Computed values

GGA-PBE predicts that monoclinic AlInO3 (010) (space group Cc) (12.3 Å film) has an ionization energy of 6.51 eV. HSE06 gives orthorhombic ZnHg2TeS2 (100) (space group Imm2) (6.4 Å film) an ionization energy of 6.07 eV. r²SCAN predicts that InSb-I (110) (11.5 Å film) has an ionization energy of 4.74 eV. Measurements on it find an ionisation energy of 4.84 eV (single crystal, (110) face, 1x1 surface). GGA-PBE predicts that the (11-20) surface of In2AsSb (space group P3m1) (9.0 Å film) has an ionization energy of 4.89 eV. revPBE gives the (11-20) surface of HgCdSTe (space group R3m) (4.4 Å film) an ionization energy of 5.36 eV. GGA-PBE gives a (10-10)-cut slab of MgTe (about 12 Å thick, with S for the outermost Te) an ionization energy of 5.68 eV. PBE+D4 gives cubic AlN (110) (space group Fm-3m) (12.9 Å film) an ionization energy of 4.68 eV. As measured, AlN (P63mc) has an ionisation energy of 9.5 eV (air-exposed epitaxial film, unchanged after sputter and anneal, synchrotron ARUPS). HSE06@PBE predicts that rocksalt SrO (001) (space group Fm-3m) (10.4 Å film) has an ionization energy of 4.83 eV. rSCAN predicts that a (110) film of AlAs (about 12 Å thick, with N for the outermost As) has an ionization energy of 4.78 eV. PBE+D3 predicts that an isolated sheet of rhombohedral Bi2Se3 (space group R-3m) (2 layers) has an ionization energy of 5.56 eV. HSE03 predicts that a sheet of Tl2O (space group R-3m) (4 layers) has an ionization energy of 4.97 eV. HSE06@PBE predicts that the (110) surface of HfGeTe4 (space group Cmc21) (7.7 Å film) has an ionization energy of 5.08 eV.